Computed values

Task: estimate the rev-vdW-DF2 result for Hf1 S8 Se2 Sn4 [C2/m].
Answer: calculated smallest direct gap 0.859 eV

Q: What does HSEsol give for Ni1 Pd1 Ru2 Sn4 Ta4 [I-4]?
A: The volume is 18.6 Å³ per atom.

Q: What does v2-sregTM give for Cr1 Pb1 [P2_13] (remark: not the ground state)?
A: The calculated band gap is 0.00 eV.

Q: What does r2SCAN+D3(BJ) give for C4H12Br4FeP [F-43m] ((001)-plane biaxial strain: +2%)?
A: The lowest optical phonon at the zone centre (negative if imaginary) is 35.28 cm⁻¹.